Computed values

Os4PoTe7 (R3) by r2SCAN+rVV10 → V/N 22 Å³/atom
Ir2HgSe4 (Fd-3m) by DFT-r2SCAN → volumetric mass density 9.65 g/cm^3, decomposition energy ΔEd (compound minus competing phases) 10 meV/atom, crystal binding energy relative to isolated atoms 3.91 eV/atom
FeSi-type RuSi by r2SCAN+rVV10 → particle elongation (Gibbs–Wulff construction) 1, flatness of the Wulff polyhedron 1, mean specific surface energy of the Wulff polyhedron 2.67 J m-2, formation energy at a particle size of 5 nm -0.397 eV/atom
Mo5Nb7In4O24 (Cm) by DFT-r2SCAN → V/N 16 Å³/atom
Si2As2O7 (P-1) by r2SCAN+rVV10 → exfoliation energy per unit area 13.8 meV/Å^2
AlInGe2Se2 (0001) (R3m), against: TiO2 by band alignment (HSE06, as a correction to r2SCAN+rVV10) (remark: from the mean of two unlike faces) → ΔEc vs rutile TiO2 (HSE06, most stable face) 0.94 eV, VBO relative to rutile TiO2 (HSE06, positive for a VBM below that of the rutile) -3.03 eV, HSE06 minimum band offset relative to rutile TiO2 -3.03 eV
CsC7Bi3 (Pc) by DFT-r2SCAN → volumetric mass density 5.73 g/cm^3, decomposition energy ΔEd (compound minus competing phases) 35 meV/atom, crystal binding energy relative to isolated atoms 5.60 eV/atom, D(EF) 0.20 per eV per atom
RuTiCl6 (Fdd2) by r2SCAN+U → magnetic moment 0.0 μ_B/atom
Cs4KSnWO3F9 (Pm), (11-2) surface by DFT-r2SCAN → surface energy per unit area 0.2 J m-2
ZrMgF6 (P21/c) by r2SCAN+U, scaled to measurement → photoluminescence (PL) emission energy of divalent manganese from r2SCAN with a Hubbard U correction 2.11 eV
PdGe2 (211) (Pa-3) by r2SCAN+rVV10 → surface energy per unit area 0.6 J m-2
Sc2Hf4Ta2C7 (C2/m) by DFT-r2SCAN → magnetic moment 0.0 μ_B/atom
Nb3B4 (Immm), (114) surface by DFT-r2SCAN → surface energy per unit area 3.0 J m-2
WTa4Sc7NaC9F6 (Cm) by DFT-r2SCAN → magnetic moment 0.0 μ_B/atom
Ti5CoSb2 (I4/mcm) by DFT-r2SCAN → volumetric mass density 6.50 g/cm^3, decomposition energy ΔEd (compound minus competing phases) 40 meV/atom, crystal binding energy relative to isolated atoms 4.63 eV/atom, D(EF) 0.94 per eV per atom
Cr5ScTe9 (P6322) by r2SCAN+rVV10 → incompressibility 58 GPa